[r2SCAN+rVV10] zero-bias MIM junction of FE ZrO₂(111) (Pca2_1) with Ru(0001) on both sides, 6 cation planes thick, hcp Ru strained to fit the film, abrupt single-domain model, polarization counted from cubic fluorite, with 1/2 O removed and 1/2 N added for each outermost cation at its top interface, polarized away from the top interface (remark: not checked against measurements): out-of-plane electric field Ez inside the film (negative if antiparallel to P) = 2.2 MV/cm
[TASK on r2SCAN+rVV10 geometries] orthorhombic (Pca2_1) ZrO₂(001) ferroelectric capacitor with Ti-terminated TiN(111) electrodes at zero bias, 8 cation planes thick, rock-salt TiN strained to fit the film, abrupt single-domain model, polarization counted from cubic fluorite, with 1/2 O removed and 1/2 N added for each outermost cation at its top interface, polarized toward the top interface (remark: not checked against measurements; a band edge is near the Fermi level in r2SCAN+rVV10, so carriers may spill into the film): out-of-plane electric field Ez inside the film (negative if antiparallel to P) = -5.3 MV/cm
[PBEsol on r2SCAN+rVV10 geometries] zero-bias MIM junction of FE Hf₀.₅Zr₀.₅O₂(111) (Pca2_1) with Ru(0001) on both sides, N = 6 cation planes, ordered solid solution, hcp Ru coherently strained to the film, abrupt single-domain slab, P measured from cubic Fm-3m fluorite, one monolayer of Mo in place of the top electrode's first plane, polarized toward the top interface (remark: not checked against measurements): out-of-plane electric field Ez inside the film (negative if antiparallel to P) = -2.8 MV/cm
[TASK on r2SCAN+rVV10 geometries] orthorhombic (Pca2_1) Hf₀.₅Zr₀.₅O₂(001) ferroelectric capacitor with Ta-terminated TaN(111) electrodes at zero bias, cation-ordered alloy, 8 cation planes thick, rocksalt TaN coherently strained to the film, sharp interfaces, no domain walls, P with respect to cubic fluorite, fluorine excess of 1/2 per outermost cation at the upper interface, P away from that interface (remark: not checked against measurements; an electrode reconstructed): out-of-plane electric field Ez inside the film (negative if antiparallel to P) = 2.8 MV/cm
[PBEsol on r2SCAN+rVV10 geometries] orthorhombic (Pca2_1) Hf₀.₅Zr₀.₅O₂(001) ferroelectric capacitor with Ti-terminated TiN(111) electrodes at zero bias, thickness 8 cation planes, ordered alloy, rock-salt TiN strained to the film's in-plane lattice, abrupt single-domain, P relative to the cubic fluorite reference, Nb in place of the metal of the top interface's first electrode plane, P oriented toward the top interface (remark: not checked against measurements): out-of-plane electric field Ez inside the film (negative if antiparallel to P) = 4.3 MV/cm
[r2SCAN+rVV10] zero-bias MIM junction of FE Hf₀.₅Zr₀.₅O₂(001) (Pca2_1) with W(110) on both sides, bcc tungsten constrained to the film's in-plane cell, ordered alloy 8 cationic layers thick held at +2% biaxial strain, one domain, sharp interfaces, polarization defined against the cubic fluorite parent (remark: not checked against measurements): out-of-plane electric field Ez inside the film (negative if antiparallel to P) = 3.6 MV/cm